Simulation summary

r2SCAN ΔSCF on HSE06 geometries predicts that a Hf atom (bonded to 5 O at 1.96 to 2.17 Å; 0.7 Å into the amorphous SiO2 from the SiO2/Hf0.5Zr0.5O2 interface nearest the channel's upper face) in a stack of Hf₀.₅Zr₀.₅O₂/SiO₂ gate stack on Si(001) (remark: atoms' shifts narrowly missed their lab check; one small model of the interface; a final state kept from drawing electrons into an empty level; the frozen core made Hf's shifts 21% too large in test molecules; includes this model's interface dipole) has a ΔBE(Hf 4f) vs. the amorphous Hf₀.₅Zr₀.₅O₂ interior mean of 0.72 eV.
HSE06 ΔSCF gives a Hf atom (bonded to 5 O at 1.96 to 2.31 Å and 1 Hf at 3.63 Å; 2.1 Å from the defect's centre; 0.9 Å into the amorphous HfO2 from the interface) at an O vacancy (charge 0; 2.7 Å into the amorphous HfO2 from the interface) in a stack of HfO₂ on SiO₂ (both amorphous) (remark: atoms' shifts narrowly missed their lab check; one small model of the interface; the frozen core made Hf's shifts 21% too large in test molecules) an E_B(Hf 4f, with defect) − E_B(Hf 4f, same atom without defect) of -0.83 eV.